DFT results

Formula; Case; Method; Remark; ΔrE for separately adsorbed species [eV]
the reaction Co(tmeda)Cl2* + Si* → Co(tmeda)Cl* + SiCl* on Co(0001); tmeda: tetramethylethylenediamine; optB88-vdW//rev-vdW-DF2; "this method puts whole depositions too far uphill; a bond is so stretched that an adsorbate may be little more than its pieces; a pose with a barely broken bond is lower"; 0.04